Calculated properties

| Compound | System | Functional | Remark | E_b (positive if bound) vs. interstitial H 4.1 Å into amorphous SiO2, E_F at the conduction band minimum of amorphous InGaZnO4 [eV] |
|---|---|---|---|---|
| V_Si decorated with H near the a-SiO2/a-InGaZnO4 interface | 1.8 Å into the amorphous SiO2 from interface 1 | HSE06 hybrid DFT | one site in one model; includes a wider rearrangement of the stack; an unsure charge correction; the passivant doesn't stay bonded at the defect; the defect moves or rebonds away from this site; not checked against measurements | 2.46 |